Crystal; System; Method; Remark; Quadrupole coupling C_Q of ⁷¹Ga [MHz]
InGaZnO₄ (amorphous); "Ga atom (bonded to 4 O; to 5 O without the defect; 2.24 Å from the defect) at an O vacancy (charge +2; the missing O was bonded to 3 In and 1 Ga; nearest metals In at 2.2 Å, Ga at 2.2 Å, In at 2.4 Å, In at 2.9 Å and Zn at 3.5 Å)"; LAK on r2SCAN geometries; "such values missed their lab check; a learned potential made the glass"; 7.3